Simulation summary

HfNbZn6 (P4/mmm) / GAM / volume 16 Å³ per atom
Sn3Te5Se (No. 146) / rMS-RPBEl / density of states within about 0.2 eV of the Fermi level 0.547 states/eV per atom
PbZn4Te5 (No. 44) / PET-OMAD-S (machine-learned potential) / shear modulus (Hill average) 7.90 GPa / Young's modulus (Hill average) 22.23 GPa / Poisson's ratio (Hill average) 0.408 / longitudinal speed of sound in a polycrystal 2.917 km/s / transverse speed of sound in a polycrystal 1.151 km/s / elastic Debye temperature 123.8 K
In2GaAlP4 (Cm) / HSE06 / calculated band gap 1.9 eV [observed: Al0.25Ga0.25In0.5P (alloy, F-43m): band gap = 2.25 eV (disordered alloy, at direct-indirect crossover composition)]
Li2Ga2Se3Te (No. 5) / HSE06 / lowest optical phonon at the zone centre (negative if imaginary) 67.86 cm⁻¹
C49 ZrSi2 / HSE06 (remark: without LO-TO splitting) / top optical phonon 453 cm⁻¹
SnPtS2Se2 (No. 12), uniaxial [001] strain of +1.6% / r²SCAN+D3(BJ) / energy relative to the unstrained cell 2.227 meV/atom / uniaxial stress, positive in tension 1.966 GPa
Sc2InO (No. 166) / PBEsol / elastic constant C13 60.49 GPa / elastic constant C33 210.0 GPa / elastic constant C44 71.68 GPa / Drude plasma energy (mean over directions) 3.883 eV / Drude plasma energy (in the basal plane) 4.551 eV / Drude plasma energy (along c) 1.954 eV